Simulation summary

| crystal | system | theory | remark | result |
|---|---|---|---|---|
| H_i in amorphous InGaZnO$_{4}$ | 168-atom sample no. 2 | HSE06 hybrid DFT | a learned potential made the glass; the activation energy is too high, to judge by measurements | long-range migration enthalpy E$_{m}$ from the ground-state site, q = +1 1.17 eV |
| an O vacancy in amorphous In-Ga oxide (In:Ga = 3:1) | 180-atom sample no. 1 | HSE06 (relaxed in HSE06) | a learned potential made the glass; not checked against measurements | long-range migration enthalpy E$_{m}$ from the ground-state site, q = +2 1.28 eV |
| H_i defect in amorphous In-Ga-Zn oxide, cation ratio In:Ga:Zn = 2:1:1 | 171-atom sample no. 2 | DD-PBE0 | a learned potential made the glass; the activation energy is too high, to judge by measurements | long-range migration enthalpy E$_{m}$ from the ground-state site, q = +1 1.23 eV |
| H_i in amorphous Ga$_{2}$O$_{3}$ | 180-atom sample no. 1 | HISS | a learned potential made the glass; the activation energy is too high, to judge by measurements | long-range migration enthalpy E$_{m}$ from the ground-state site, q = +1 1.70 eV |
| oxygen vacancy in amorphous mixed Ga–Zn oxide, metal ratio Ga:Zn = 2:1 | 168-atom sample no. 5 | HSE06 hybrid DFT | a learned potential made the glass; not checked against measurements; a lower path may be missing | long-range migration enthalpy E$_{m}$ from the ground-state site, q = +2 1.43 eV |
| interstitial H in amorphous In-Ga-Zn oxide (In:Ga:Zn = 4:2:3) | 168-atom sample no. 3 | HSE06 (relaxed in HSE06) | a learned potential made the glass; the activation energy is too high, to judge by measurements; corrected for the glass's own relaxation | long-range migration enthalpy E$_{m}$ from the ground-state site, q = +1 1.43 eV |
| H_i defect in amorphous In-Ga-Zn oxide, cation ratio In:Ga:Zn = 4:1:1 | 174-atom sample no. 7 | r2SCAN meta-GGA | a learned potential made the glass; the activation energy is too high, to judge by measurements; corrected for the glass's own relaxation | long-range migration enthalpy E$_{m}$ from the ground-state site, q = +1 1.11 eV |
| interstitial H in amorphous In-Zn oxide (In:Zn = 2:1) | 168-atom sample no. 3 | DD-PBE0 | a learned potential made the glass; the activation energy is too high, to judge by measurements | long-range migration enthalpy E$_{m}$ from the ground-state site, q = +1 1.75 eV |
| a-In-Ga-O (In:Ga = 1:5) containing an H_i defect | 180-atom sample no. 8 | DD-PBE0 | a learned potential made the glass; the activation energy is too high, to judge by measurements | long-range migration enthalpy E$_{m}$ from the ground-state site, q = +1 1.30 eV |
| oxygen vacancy in amorphous mixed In–Ga oxide, metal ratio In:Ga = 2:1 | 180-atom sample no. 4 | HSE06 hybrid DFT | a learned potential made the glass; not checked against measurements | long-range migration enthalpy E$_{m}$ from the ground-state site, q = +2 1.47 eV |
| a-Ga-Zn-O (Ga:Zn = 5:1) containing an H_i defect | 174-atom sample no. 7 | DD-PBE0 | a learned potential made the glass; the activation energy is too high, to judge by measurements | long-range migration enthalpy E$_{m}$ from the ground-state site, q = +1 1.24 eV |
| a-Ga-Zn-O (Ga:Zn = 1:2) containing an H_i defect | 156-atom sample no. 3 | HSE06 (relaxed in HSE06) | a learned potential made the glass; the activation energy is too high, to judge by measurements | long-range migration enthalpy E$_{m}$ from the ground-state site, q = +1 1.56 eV |
| oxygen vacancy (V_O) in amorphous indium gallium zinc oxide with In:Ga:Zn = 1:3:6 | 154-atom sample no. 2 | HSE06 (relaxed in HSE06) | a learned potential made the glass; not checked against measurements; corrected for the glass's own relaxation | long-range migration enthalpy E$_{m}$ from the ground-state site, q = +2 1.94 eV |
| H_i defect in amorphous In-Ga-Zn oxide, cation ratio In:Ga:Zn = 2:1:2 | 161-atom sample no. 3 | DD-PBE0 | a learned potential made the glass; the activation energy is too high, to judge by measurements | long-range migration enthalpy E$_{m}$ from the ground-state site, q = +1 1.18 eV |
| an O vacancy in amorphous Ga-Zn oxide (Ga:Zn = 1:5) | 150-atom sample no. 5 | HSE06 hybrid DFT | a learned potential made the glass; not checked against measurements | long-range migration enthalpy E$_{m}$ from the ground-state site, q = +2 1.53 eV |
| H_i defect in amorphous In-Ga-Zn oxide, cation ratio In:Ga:Zn = 3:1:2 | 168-atom sample no. 3 | DD-PBE0 | a learned potential made the glass; the activation energy is too high, to judge by measurements; corrected for the glass's own relaxation | long-range migration enthalpy E$_{m}$ from the ground-state site, q = +1 1.40 eV |